{"compound": "Fe3Sc2Si", "space_group": "P63/mmc, hexagonal", "method": "r²SCAN", "density [g/cm³]": 5.45, "energy above competing phases [meV/atom]": -46, "cohesive energy [eV/atom]": 4.89, "states at Fermi level [per eV per atom]": 0.20}
{"compound": "CrN48W7Zr24", "space_group": "Cm, monoclinic", "method": "r²SCAN", "density [g/cm³]": 7.01, "energy above competing phases [meV/atom]": 12, "cohesive energy [eV/atom]": 6.72}